compound & symmetry & case & method & result \\
\hline
BaEuCu2Ga4 & Amm2 & - & MACE-MPA-0 (machine-learned potential) & ΔE_f -0.36 eV atom⁻¹ \\
Sc₆Si₂C & Fm-3m, No. 225 & Sc-site Hf (HfSc), 1-in-24 replacement & PBEsol & ΔE_sub 0.33 eV \\
Y₄N₂Te₃(010) surface & C2/m, No. 12 & 6.1 Å slab & HSEsol & ionization potential (IP) 4.29 eV \\
HP-bismuth trioxide & - & Bi-site Ge (GeBi) (3-fold site), 1-in-16 replacement & N12 & cell spin magnetic moment 1.003 Bohr magnetons; largest atomic spin magnetic moment 0.271 Bohr magnetons \\